Simulation summary

We ran HSE06+D3 on monoclinic C₅H₄N₂O₂ (#11) (-3% [010] uniaxial strain, lateral dimensions fixed) and found that its average nearest-neighbor distance ⟨dNN⟩ is 1.153 Å, its shortest bond length from N to its first coordination sphere is 1.322 Å and its first-shell N bond distance (max.) is 1.332 Å.

When epsilon-Au₃In (shear strain of +2.25% between the [010] and [100] directions) is calculated with DFT (r2SCAN), the average nearest-neighbor distance ⟨dNN⟩ is 2.893 Å, the shortest bond length from In to its first coordination sphere is 2.886 Å and the first-shell In bond distance (max.) is 3.037 Å.

We ran DFT (r2SCAN) on bcc Zr (remark: doubtful) and found that its average nearest-neighbor distance ⟨dNN⟩ is 3.102 Å.

We ran r²SCAN+rVV10 on rhombohedral C (#166) (shear strain of +3.6% between the [11̄00] and [112̄0] directions) and found that its average nearest-neighbor distance ⟨dNN⟩ is 1.402 Å, its shortest bond length from C to its first coordination sphere is 1.402 Å and its first-shell C bond distance (max.) is 1.434 Å.

When orthorhombic TaNb₂MoS₈ (#25) (+1% [100] uniaxial strain, lateral dimensions fixed) is calculated with r²SCAN+D3(BJ), the average nearest-neighbor distance ⟨dNN⟩ is 2.447 Å, the shortest bond length from S to its first coordination sphere is 2.425 Å and the first-shell S bond distance (max.) is 2.478 Å.

When tetragonal Ta₃PdAu₂ (#123) (cell parameters taken from Ta₃PdPt₂) is calculated with DFT (r2SCAN), the average nearest-neighbor distance ⟨dNN⟩ is 2.802 Å and the avg. NN distance at the Au site (12 neighbors) is 2.851 Å.

When rhombohedral BaLaNO (#160) (ε_biax = -2.4% in the (0001) plane, all other strains zero) is calculated with hybrid DFT (HSE06), the average nearest-neighbor distance ⟨dNN⟩ is 2.569 Å, the shortest bond length from La to its first coordination sphere is 2.462 Å and the first-shell La bond distance (max.) is 2.637 Å.

We ran DFT (r2SCAN) on monoclinic CdIn₄Se₇ (#15) (cell parameters taken from CdGa₄Se₇) and found that its average nearest-neighbor distance ⟨dNN⟩ is 2.526 Å and its avg. NN distance at the In site (4 neighbors) is 2.544 Å.

When trigonal LaTiO₃ (#156) (cell parameters taken from LaScO₃) is calculated with DFT (r2SCAN), the average nearest-neighbor distance ⟨dNN⟩ is 2.185 Å and the avg. NN distance at the Ti site (4 neighbors) is 2.098 Å.

When triclinic AlGa₄NP₄ (#1) (ε_biax = -2.4% in the (001) plane, all other strains zero) is calculated with hybrid DFT (HSE06), the average nearest-neighbor distance ⟨dNN⟩ is 2.120 Å, the shortest bond length from P to its first coordination sphere is 2.298 Å and the first-shell P bond distance (max.) is 2.341 Å.

We ran DFT-PBEsol on orthorhombic BaYCuS₂Te (#63) (cell parameters taken from BaLaCuS₂Te) and found that its average nearest-neighbor distance ⟨dNN⟩ is 2.594 Å and its avg. NN distance at the Y site (10 neighbors) is 3.169 Å.

We ran DFT-PBEsol on orthorhombic Mo₂Ag₃Co₃ (#38) (cell parameters taken from Mo₂Ru₃Co₃) and found that its average nearest-neighbor distance ⟨dNN⟩ is 2.448 Å and its avg. NN distance at the Ag site (12 neighbors) is 2.631 Å.

When monoclinic C₆H₆S₆ (#14) (+2.4% [010] uniaxial strain, lateral dimensions fixed) is calculated with HSE06+D3, the average nearest-neighbor distance ⟨dNN⟩ is 1.311 Å, the shortest bond length from C to its first coordination sphere is 1.085 Å and the first-shell C bond distance (max.) is 1.096 Å.

When 6H-SiC (shear strain of +1.5% between the [11̄00] and [112̄0] directions) is calculated with hybrid DFT (HSE06), the average nearest-neighbor distance ⟨dNN⟩ is 1.876 Å, the shortest bond length from C to its first coordination sphere is 1.875 Å and the first-shell C bond distance (max.) is 1.889 Å.

We ran DFT (r2SCAN) on tetragonal Ti₂CoCu (#123) (cell parameters taken from Ti₂CoAu) (remark: doubtful) and found that its average nearest-neighbor distance ⟨dNN⟩ is 2.684 Å and its avg. NN distance at the Cu site (12 neighbors) is 2.841 Å.

When monoclinic AgAuCu₄ (#12) (-1.5% [010] uniaxial strain, lateral dimensions fixed) is calculated with DFT (r2SCAN), the average nearest-neighbor distance ⟨dNN⟩ is 2.577 Å, the shortest bond length from Cu to its first coordination sphere is 2.553 Å and the first-shell Cu bond distance (max.) is 2.855 Å.

We ran DFT-PBEsol on monoclinic Pb₄ZnSe₄Te (#8) (cell parameters taken from Pb₄SnSe₄Te) and found that its average nearest-neighbor distance ⟨dNN⟩ is 2.782 Å and its avg. NN distance at the Zn site (6 neighbors) is 3.078 Å.

When Ga2AlAs2Bi (P3m1) (on the lattice of Ga2AlAs2Sb) is calculated with DFT (r2SCAN), the average nearest-neighbor distance ⟨dNN⟩ is 2.493 Å and the avg. NN distance at the Bi site (4 neighbors) is 2.636 Å.

We ran DFT (r2SCAN) on rhombohedral Y₂Ru₃Cu (#166) (ε_biax = +3.6% in the (0001) plane, all other strains zero) and found that its average nearest-neighbor distance ⟨dNN⟩ is 2.842 Å, its shortest bond length from Y to its first coordination sphere is 3.158 Å and its first-shell Y bond distance (max.) is 3.341 Å.

When monoclinic SiH₃F (#14) (shear strain of +1.5% between the [001] and [010] directions) is calculated with HSE06+D3, the average nearest-neighbor distance ⟨dNN⟩ is 1.504 Å, the shortest bond length from H to its first coordination sphere is 1.472 Å and the first-shell H bond distance (max.) is 1.474 Å.

We ran DFT (r2SCAN) on rhombohedral MgCo₂BiO₆ (#146) (ε_biax = -3% in the (0001) plane, all other strains zero) and found that its average nearest-neighbor distance ⟨dNN⟩ is 1.906 Å, its shortest bond length from Mg to its first coordination sphere is 2.020 Å and its first-shell Mg bond distance (max.) is 2.095 Å.

When hcp Al (shear strain of +3.6% between the [0001] and [112̄0] directions) is calculated with DFT (r2SCAN), the average nearest-neighbor distance ⟨dNN⟩ is 2.792 Å, the shortest bond length from Al to its first coordination sphere is 2.792 Å and the first-shell Al bond distance (max.) is 2.875 Å.